First-principles data

[r2SCAN on HSE06 geometries] alpha-Al₂O₃ [R-3c], hydrogen–fluorine complex (Hᵢ–F_O), charge -1, spin 1/2, about C1 symmetry, nucleus: Al with 1 H at 1.58 Å and 5 O at 1.88 to 2.15 Å, 3.6 Å from the atom with the most spin (remark: this charge is never the stable one; the isotropic part lacks core polarization): ²⁷Al Fermi contact coupling A_iso = 286 MHz, ²⁷Al anisotropic hyperfine constant b (A∥ = a + 2b) = 9.72 MHz
[r2SCAN on HSE06 geometries] AlN, vacancy–oxygen complex (V_N–O_N), charge +1, spin 1/2, about Cs symmetry, nucleus: Al with 3 N at 1.85 to 1.86 Å and 1 O at 1.90 Å, 3.19 Å from the atom with the most spin (remark: the isotropic part lacks core polarization): ²⁷Al Fermi contact coupling A_iso = 12.4 MHz, ²⁷Al anisotropic hyperfine constant b (A∥ = a + 2b) = 1.35 MHz